| Crystal | Symmetry | System | Functional | Result | experiment |
|---|---|---|---|---|---|
| Hf4RhIn | P4/mmm | - | DFT-PBEsol | N(E) within ~0.2 eV of E_F 0.691 states/eV per atom; Hill-averaged shear modulus G_H 55.17 GPa; E_VRH 145.1 GPa; c11 208.0 GPa; c12 88.25 GPa; c13 112.6 GPa | - |
| HfSi₂O₆ | Cm | - | r2SCAN+rVV10 | m_e* 1.00 mₑ | - |
| RbAgMg2Sb2 | P4mm | - | WC | N(E) within ~0.4 eV of E_F 0.214 states/eV per atom | - |
| Sr₂ZrSnO₆ | C2/m | - | MACE-MPA-0 (machine-learned potential) | heat of formation -2.91 eV/atom | - |
| TaBiO5 | P4/n | - | DFT-HSE06 | m_e* 0.48 mₑ | - |
| Na₂LuScSeS₃ | Pm | - | DFT-PBEsol | heat of formation -1.77 eV/atom | - |
| SrInGaSnO₆ | R3 | - | r2SCAN+D3(BJ)-ATM | static ε_r 12.4 | - |
| TlMgBiBr₆ | P312 | - | DFT (LDA) | hole effective mass (harmonic mean over directions) 2.106 mₑ; Hill-averaged shear modulus G_H 6.58 GPa; E_VRH 17.97 GPa; c11 39.67 GPa; c12 25.65 GPa | - |
| pseudocubic Si₃P₄ | P4̄3m | - | evGW0@r2SCAN | calculated bandgap 1.08 eV | - |
| Al₃GaInN₅ | Imm2 | - | DFT-r2SCAN | average volume per atom 9.4 Å³/atom | - |
| SrCaIr2Si2 | P4mm | - | HSE12s+SOC | average volume per atom 22.0 Å³/atom | - |
| wurtzite-stannite MgCu₂SiS₄ | - | biaxial ε_∥ = -2.4%, (010) plane | rev-vdW-DF2 | calculated direct band gap 1.853 eV | unstrained MgCu2SiS4 (orthorhombic, Pmn21): band gap = 3.2 eV |